Within rev-vdW-DF2, single cobalt adatom on suspended monolayer TaS2 (1H polytype) without defects (at its landing site) (remark: the same calculation in r2SCAN+rVV10 missed its lab check) is found to have a perpendicular distance from the mid-plane of the sheet of 1.66 Å.
one Sc atom on suspended single-layer 1H-WS2 with two vertically aligned S vacancies, one per face (saddle-point geometry for through-sheet diffusion) was studied in r2SCAN+rVV10, where its perpendicular distance from the mid-plane of the sheet equals 0.60 Å, its q_Bader(Sc) equals 1.33 e, its Hirshfeld moment on Sc equals 0.05 μ_B, its net magnetic moment (spin) equals 1 μ_B, its shortest scandium–tungsten distance equals 2.48 Å and its shortest scandium–sulfur distance equals 2.60 Å.
lone antimony atom on a free-standing one-layer 1T-PtSe2 membrane with two Se vacancies, one in each face and as near each other as possible (at its landing site) was studied in r2SCAN+rVV10 (remark: this method missed its lab check), where its perpendicular distance from the mid-plane of the sheet equals 1.61 Å.
Within r2SCAN+rVV10, one Y atom on suspended single-layer 1H-WS2 with two vertically aligned S vacancies, one per face (at its landing site) (remark: this method missed its lab check) is found to have a perpendicular distance from the mid-plane of the sheet of 2.34 Å.